Simulation summary

crystal; case; functional; remark; result
(40-43) twin grain boundary in WC-structure TaN; -; RPBE; "not checked against measurements; a lower structure may exist; the cut leaves faces that lie above the crystal's plain ones"; work of separation (W_sep) 3.34 J/m²
the Ir2Si-terminated MnP-type IrSi(101) / 7.3 O atoms per nm² / Ir2Si-terminated MnP-type IrSi(101) junction; listed from the bottom up, close-packed rows parallel, the two leads aligned; DFT-PBEsol; "the same calculation in r2SCAN missed its lab check; an idealized interface; a lower structure may exist"; work of separation W_sep at the weakest plane 3.18 J/m²
CsCl-type IrAl(110) / 15.8 O atoms nm⁻² / CsCl-type IrAl(110); stack order bottom → top, close-packed rows ∥; DFT-r2SCAN; "this method missed its lab check; an idealized interface; the parted faces rebuild; it has moments that may be an artifact; a lower structure may exist"; work of separation W_sep at the weakest plane 1.57 J/m²